{"formula": "amorphous indium-gallium oxide (1:5 In:Ga)", "case": "Ga atom (bonded to 4 O; 3.34 Å from the defect) at an O vacancy (charge +2; the missing O was bonded to 1 In and 2 Ga; nearest metals Ga at 2.2 Å, In at 2.3 Å, Ga at 2.7 Å, Ga at 2.9 Å and Ga at 3.3 Å)", "xc": "DFT-r2SCAN", "remark": "not checked against measurements; a learned potential made the glass; without the cell's charged background, about 0.2 eV higher per unit of positive charge; with the core hole its sign may differ", "Ga 1s binding energy shift without final-state effects, relative to the Ga average in the defect-free film [eV]": 0.30, "initial-state ΔBE(Ga 1s) vs. the same atom without the defect [eV]": 0.16}
{"formula": "a-InGaZnO (In:Ga:Zn = 1:2:1)", "case": "Ga atom (bonded to 5 O; 3.74 Å from the defect) at an O vacancy with one H 2.3 Å away (charge -1; as H on metal; the missing O was bonded to 1 In, 2 Ga and 1 Zn; the metals nearest to the vacant site are Ga at 1.6 Å, In at 1.7 Å, Ga at 2.5 Å, Zn at 2.6 Å and In at 3.7 Å)", "xc": "DFT-r2SCAN", "remark": "not checked against measurements; a learned potential made the glass; metals trap two of the electrons, and in HSE06 such forms are almost never as stable as charge +1; without the cell's charged background, about 0.2 eV higher per unit of positive charge; with the core hole its sign may differ", "Ga 1s binding energy shift without final-state effects, relative to the Ga average in the defect-free film [eV]": -0.02, "initial-state ΔBE(Ga 1s) vs. the same atom without the defect [eV]": -0.20}
{"formula": "amorphous Ga-Zn oxide (Ga:Zn = 5:1)", "case": "Ga atom (bonded to 4 O; 3.74 Å from the defect) at interstitial H (charge -1; as H on metal; nearest metals Zn at 1.7 Å, Ga at 1.7 Å, Ga at 2.6 Å, Ga at 2.6 Å and Ga at 3.3 Å)", "xc": "DFT-r2SCAN", "remark": "not checked against measurements; a learned potential made the glass; usually not the lowest form at this charge; without the cell's charged background, about 0.2 eV higher per unit of positive charge; with the core hole its sign may differ", "Ga 1s binding energy shift without final-state effects, relative to the Ga average in the defect-free film [eV]": 0.19, "initial-state ΔBE(Ga 1s) vs. the same atom without the defect [eV]": 0.04}